Calculated properties

| compound | system | method | remark | result |
|---|---|---|---|---|
| reaction NH* → H* + N* on Sc/Si-terminated ScSi(010) (axes c < a < b) | - | r2SCAN+rVV10//rev-vdW-DF2 | not checked against measurements; the program warned about an electronic state | reaction energy (each species adsorbed separately) 0.09 eV |
| C$_{2}$H$_{6}$* dissociation to C$_{2}$H$_{5}$* + H* over Si-terminated TiSi(210) (lattice constants b < c < a) | - | r2SCAN+rVV10//rev-vdW-DF2 | not checked against measurements | reaction energy (each species adsorbed separately) 0.49 eV |
| reaction Mo((CH3)3CN)2(N(CH3)2)(NH2)* → Mo((CH3)3CN)2(NH2)* + N(CH3)2* on Mo/N-terminated β-Mo2N(001) | - | r2SCAN+rVV10//rev-vdW-DF2 | this method puts whole depositions too far uphill; the program warned about an electronic state | reaction energy (each species adsorbed separately) 0.72 eV |
| GaN(0001) with 0.75 ML OH + 0.25 ML H$_{2}$O on the surface Ga atoms | reaction OH* + aniline → NHPh* + H2O, 1.05 nm² cell | optB88-vdW//r2SCAN+rVV10 | not checked against measurements; other bonds change too; the polar slab has an unscreened field; the slab has a lower form | reaction energy (from the separated reactants to the adsorbed products) -0.30 eV; reaction energy (from the separated reactants to the separated products) 0.44 eV; desorption energy of the gaseous product 0.74 eV |
| elementary step CCHCHCHCO* + * → CHCHCHC* + CO* on Rh(211) | - | rev-vdW-DF2 | not checked against measurements | reaction energy (each species adsorbed separately) -0.56 eV |
| Mo(110) with a terrace I coverage of 3.6 nm⁻² | etch step *MoI3 + *I → MoI4(g) (the Mo is an adatom, and takes I from the terrace), 1.12 nm² cell | rev-vdW-DF2//r2SCAN+rVV10 | not checked against measurements; the open-shell product is less sure | reaction energy (to the separated products) 6.70 eV; desorption energy of the gaseous product 6.74 eV |
| the reaction CH3NC(CH3)(O)NCH3* → CH3NC(CH3)(O)NCH2* + H* on Co(0001) | - | r2SCAN+rVV10//rev-vdW-DF2 | not checked against measurements | reaction energy (each species adsorbed separately) -0.30 eV |
| ring-opening step cyclo[CCCHCHCH]* → CHCHCHCC* on Ni/Si-terminated NiSi(111) | - | r2SCAN+rVV10//rev-vdW-DF2 | not checked against measurements | reaction energy (each species adsorbed separately) 0.67 eV |
| α-AlF3(01-12) with one added AlF3 unit | ligand transfer F* + AlCl(CH3)2 → CH3* + AlFCl(CH3), which hands CH3 to the added Al atom (originally bonded to 5 F; already with 2 CH3 in place of as many F), 1.92 nm² cell | r2SCAN+rVV10 | not checked against measurements; other bonds change too | reaction energy (from the separated reactants to the separated products) 0.17 eV; reaction energy (from the separated reactants to the adsorbed products, before desorption) -1.78 eV; desorption energy of the gaseous product 1.96 eV |
| Si$_{0.5}$Ge$_{0.5}$(100) 2×1 with a single F bonded to each dimer atom | etch step F(g) → F (on the site's own Si), with the surface's Ge-Si (the named bond) parted (the first reaction of F• near the Si-Ge back bond of (*Ge)2SiF2; once the site has reacted with 1 F2), at a site where one Si atom starts bonded to F at 1.58, F at 1.59, Ge at 2.37, Ge at 2.37 Å, 1.22 nm² cell | r2SCAN+rVV10 | not checked against measurements; a structure isn't fully relaxed; its electronic state is in doubt; one random arrangement of the alloy | reaction energy (from the separated reactants to the product) -4.18 eV |
| surface reaction cyclo[C(CH$_{3}$)(NCH$_{3}$)N(CH$_{3}$)SiH](ads) → cyclo[C(CH$_{3}$)(NCH$_{3}$)N(CH$_{3}$)Si](ads) + H(ads) on Ir(111) | - | optB88-vdW//rev-vdW-DF2 | not checked against measurements; a bond is so stretched that an adsorbate may be little more than its pieces | reaction energy (each species adsorbed separately) -0.62 eV |
| decomposition of adsorbed SiH$_{2}$N(C(CH$_{3}$)(NCH$_{3}$))(CH$_{3}$) to adsorbed N,N'-dimethylacetamidinate and adsorbed SiH$_{2}$ over Cu(111) | Me-amd: N,N'-dimethylacetamidinate | optB88-vdW//rev-vdW-DF2 | not checked against measurements | reaction energy (each species adsorbed separately) 0.68 eV |
| bare TiN(100) | reaction [C4H9O3P]H* + RuO4 → [C4H9O3P]ORuO2(OH)* at a full inhibitor layer of butylphosphonic acid (bound by BuPO3H2 → PC4H10O3* + ½ H2; 5.6 per nm²), 1.78 nm² cell | optB88-vdW//r2SCAN+rVV10 | not checked against measurements; its electronic state is in doubt | reaction energy (from the separated reactants to the adsorbed products) -1.35 eV |
| decomposition of adsorbed SiIN(C(CH$_{3}$)(NCH(CH$_{3}$)$_{2}$))(CH(CH$_{3}$)$_{2}$) to adsorbed SiN(C(CH$_{3}$)(NCH(CH$_{3}$)$_{2}$))(CH(CH$_{3}$)$_{2}$) and an adsorbed iodine atom on the silicon-terminated (111) surface of CoSi$_{2}$ | - | rev-vdW-DF2 | not checked against measurements | reaction energy (each species adsorbed separately) -0.59 eV |
| amorphous Al$_{2}$O$_{3}$ surface bearing 7.2 OH groups per nm² | reaction [C4H9O3P]H* + Ru(EtCp)2 → [C4H9O3P]Ru(EtCp)* + EtCpH (Ru(EtCp)2 = bis(ethylcyclopentadienyl)ruthenium) at a full inhibitor layer of butylphosphonic acid (bound by BuPO3H2 + OH* → PC4H10O3* + H2O; 5.4 per nm²), 1.11 nm² cell | rev-vdW-DF2//r2SCAN+rVV10 | not checked against measurements; one patch of a glass that a learned potential made; the reference layer relaxed to a lower form; the separated products may be too high; the slab has a lower form | reaction energy (from the separated reactants to the separated products) 2.60 eV |
| reaction chd* → cyclo[CH2CHCHCHCHCH]* + H* on Si-terminated C54-TiSi2(111) | chd: 1,3-cyclohexadiene | optB88-vdW//rev-vdW-DF2 | not checked against measurements | reaction energy (each species adsorbed separately) 0.20 eV |